compound  space group  method  average Bader volume per Y atom [Å^3]  average Bader volume per Sn atom [Å^3]  average Bader volume per Sb atom [Å^3]
Y8Sn5Sb  I-4  DFT (r2SCAN)  18.2  42.4  42.0